Computed values

Formula  Symmetry  Case  Method  Remark  Lattice thermal conductivity κL at 200 K [W/mK]  Lattice thermal conductivity κL at 400 K [W/mK]  Lattice thermal conductivity κL at 600 K [W/mK]
C  Fd-3m  La on C's site, neutral, 1 unpaired electron, 1e20 defects/cm³  HSE06 (partly with r2SCAN force constants) + T-matrix and Boltzmann transport  the same calculation in r2SCAN missed its lab check; leaves out scattering by the defect's spin or reorientation; rough, as its electronic state depends on the k-points; the force constants are rough  514  377  355
w-AlN  -  Ag-for-Al substitution (Ag_Al), 1 × 10^20 defects per cm^3, each with charge +1 and 3 unpaired electrons, no scattering by free carriers, mean over crystal directions  r2SCAN + T-matrix and Boltzmann transport  this method missed its lab check on dopants that give free carriers; the defect's scattering is probably a little low; leaves out scattering by the defect's spin or reorientation  161  99.0  73.0